Calculations on the reaction [C5H5N]* + Mo(CO)6 → [C5H5N]Mo(CO)5* + CO at a full inhibitor layer of pyridine (bound by pyridine → pyridine*; 0.9 per nm²) on amorphous Al2O3 film surface with an areal OH density of 7.2/nm² (1.11 nm² supercell, gas pressure 10 Pa) with transition-state theory on r2SCAN+rVV10 (remark: not checked against measurements; a product has no bond to the surface, and might desorb; from a constrained structure, not a true saddle; one patch of a glass that a learned potential made; other bonds change too; the slab has a lower form; with estimated vibrations) yield a log10 of the net rate per site in s⁻¹ at 150 °C, ignoring competing reactions of -18.5, a log10 of the net rate per site in s⁻¹ at 250 °C, ignoring competing reactions of -15.1 and a log10 of the net rate per site in s⁻¹ at 350 °C, ignoring competing reactions of -12.7.

Calculations on the gas-phase ligand exchange Mo(N(CH3)2)4 + Al(CH3)2Cl → Mo(N(CH3)2)3Cl + Al(N(CH3)2)(CH3)2 with r2SCAN-D4//ωB97X-D3(BJ) (remark: not checked against measurements) yield a Δ_rH(298 K) of 8.6 kJ mol⁻¹.

Calculations on a Ga atom (bonded to 4 O; 2.25 Å from the defect) at an O vacancy holding two H (charge +2; as one H on metal and a hydroxyl; the missing O was bonded to 3 Ga; nearest metals Ga at 1.8 Å, Ga at 1.9 Å, Ga at 2.2 Å, Ga at 2.8 Å and Ga at 2.9 Å) in a-Ga2O3 with LAK on r2SCAN geometries (remark: such values missed their lab check; a learned potential made the glass) yield a NQCC C_Q for Ga-71 of 14.0 MHz.

Calculations on an O atom (of a hydroxyl; neighbours Zn at 2.04 Å (which has 4 O), In at 2.21 Å (6 O), In at 2.27 Å (5 O); H at 0.981 Å; 0.98 Å from the defect) at interstitial H (charge +1; as a hydroxyl; nearest metals Zn at 2.4 Å, Zn at 2.5 Å, In at 2.6 Å, In at 2.7 Å and In at 2.9 Å) in amorphous In-Zn-O with In:Zn = 2:1 with LAK ΔSCF on r2SCAN geometries (remark: a learned potential made the glass; without the cell's charged background, about 0.2 eV higher per unit of positive charge) yield an O 1s chemical shift in binding energy, referenced to the average of all O sites in the defect-free film of 2.41 eV.

Calculations on polar orthorhombic (Pca21) Hf0.5Zr0.5O2 with Te on 6.25% of the cation sites (stress-free, one quasi-random Hf15Zr15Te2O64 cell) with HSE06 hybrid DFT (remark: not checked against measurements) yield an average ion-clamped dielectric constant ε_∞ of 4.66.

With LAK on r2SCAN geometries, we obtain for a Zn atom (bonded to 5 O at 1.99 to 2.18 Å) in a-InGaZnO (In:Ga:Zn = 1:1:2) (melt-quench model no. 3, without defects) (remark: such values missed their lab check; a learned potential made the glass) a C_Q(⁶⁷Zn) of 23.4 MHz.

Calculations on the gas-phase ion-pair formation e⁻ + MoCp(NH2) → MoCp⁺ + NH2⁻ + e⁻ with B2GP-PLYP-D3(BJ)//ωB97X-D3(BJ) (remark: not checked against measurements) yield a thermochemical onset at 0 K of 9.41 eV.

Calculations on gaseous Ta(NtBu)Br (name: bromo(tert-butylimido)tantalum) with ωB97M-V//ωB97X-D3(BJ) (remark: a ground state's spin is unsure; spin-contaminated) yield a multiplicity of the most stable spin state of 1.

With ωB97M-V without VV10//ωB97X-D3(BJ), we obtain for gaseous Zr(OEt)2 (name: diethoxozirconium) (remark: a ground state's spin is unsure; spin-contaminated) a μ of 2.09 D.

With rev-vdW-DF2, we obtain for I in place of one Ti atom in the top plane of the Ti(0001) surface (I relaxes off the site) (remark: this method missed its lab check on pure metals; magnetic, but relaxed without spin; metastable, as a structure with a displaced host atom lies lower; reference state: magnetic, but relaxed without spin) an impurity segregation energy, E(this site) − E(same site type 4.5 Å deep) of -2.57 eV.

With transition-state theory on HSE06-D3(BJ)//r2SCAN+rVV10, we obtain for the reaction SiHCl3(g) → SiHCl2* + Cl* (dissociative adsorption) at the two atoms of one dimer (bare Si and bare Si) on Si0.75Ge0.25(001) 2×1 surface with spectator H adatoms away from the reaction site (2.41 nm² surface cell) (remark: r2SCAN+rVV10 missed its lab check on barriers; one random arrangement of the alloy) a base-10 logarithm of the per-site rate (s⁻¹, per free site) of barrier crossing from the gas at 1 Torr and 400 °C of 3.3, a base-10 logarithm of the per-site rate (s⁻¹, per free site) of barrier crossing from the gas at 1 Torr and 600 °C of 2.9, a base-10 logarithm of the per-site rate (s⁻¹, per free site) of barrier crossing from the gas at 1 Torr and 800 °C of 2.6, a base-10 logarithm of the per-site rate (s⁻¹, per free site) of barrier crossing from the gas at 1 Torr and 1000 °C of 2.5, a log10 of the rate constant in s⁻¹ from the adsorbed state at 400 °C of 10.7 and a log10 of the rate constant in s⁻¹ from the adsorbed state at 600 °C of 11.0.

With PBEsol on rescaled r2SCAN geometries, we obtain for a freestanding 1.21 nm (110) film of NiAl (nickel monoaluminide) (space group Pm-3m, cubic) (slab of 6 atomic layers, ordered H adlayer (8.6 atoms/nm²) on the top surface) (remark: not checked against measurements) a hydrogen adsorption energy ΔE_ads per adatom (referenced to ½ H2, negative if favorable, without zero-point correction) of -0.51 eV.